Formula; Space group; Case; lab value; Functional; Remark; Result
ordered Ba₀.₇₅Ca₀.₂₅H₂; Pm-3m; Va(H)[0], vs. pure elements, 48 atoms/cell; -; PBEsol+D3(BJ); doubtful: it includes the strain energy of another functional's geometry; defect formation energy 0.24 eV
ordered Ga₀.₂Al₀.₈; -; slab model of the (001) surface, slab thickness ca. 12 Å, Miller indices {311} in the underlying cubic lattice, Zn substitution at the outermost Al positions; -; DFT (PBE); -; work function 4.15 eV
rhombohedral perovskite lanthanum aluminum oxide; -; Sr(La), on 1 of 8 sublattice sites; -; DFT (PBEsol); -; "lattice constant a 5.352 Å; lattice constant c 13.04 Å; mean distance from the doped site to its 12 nearest neighbours 2.712 Å; change in volume per atom -0.039 %"
ordered Zn₀.₅Cd₀.₅In₂O₄; F-43m; -; -; DFT (PBE); -; energy of formation -1.48 eV/atom
TaNbCo6; P4/mmm; Mo substituting for Ta, 1 in 4; -; DFT (PBEsol); -; density of states within about 0.4 eV of the Fermi level 1.021 states/eV per atom
NbSSe; P-3m1; Fe(Nb), on 1 of 8 sublattice sites; -; rev-vdW-DF2; doubtful; density of states within about 0.4 eV of the Fermi level 0.489 states/eV per atom
CHfMoO; P3m1; -; -; DFT (LDA); -; "lattice constant a 2.943 Å; lattice constant c 5.838 Å"
nickel monosulfide; P-3m1; -; -; DFT (LDA); -; density of states within about 0.4 eV of the Fermi level 0.700 states/eV per atom
low cristobalite (silicon dioxide); -; (001) surface, 5.3 Å slab; SiO2 (phase not stated): mean surface energy 0.287 J/m² (surface free energy in vacuo); DFT (PBEsol); -; surface energy 2.07 J/m2
calcium nitride chloride; R-3m; (11-20) surface, 5.4 Å slab; -; r2SCAN+D3(BJ)-ATM; -; computed band gap 0.94 eV
Heusler FeCo2In; Fm-3m; (110) surface, 6.2 Å film; -; PW91; doubtful: it includes the strain energy of another functional's geometry; surface energy 1.69 J/m2
sodium bismuth disulfide; R-3m; (11-20) surface, 4.1 Å slab; -; DFT (r2SCAN); -; ionization energy 5.07 eV
NbW2MoSi8; P2/m; neutral Si vacancy (next to 2 Mo, 5 Si and 3 W), 24-atom cell, from the pure elements; -; PET-OMat-S (machine-learned potential); -; defect formation energy 2.72 eV
rock-salt CaS; Fm-3m; -; -; DFT (r2SCAN); -; "longitudinal speed of sound in a polycrystal 6.801 km/s; transverse speed of sound in a polycrystal 4.122 km/s; elastic Debye temperature 475.8 K"
ReW₄; R-3m; (0001) surface, 9.1 Å slab; -; DFT (PBEsol); -; computed band gap 0.00 eV
Pt3Ge2; Cmcm; Bi substituting for Ge (7-fold site), 25% Bi; -; WC; -; density of states within about 0.4 eV of the Fermi level 0.377 states/eV per atom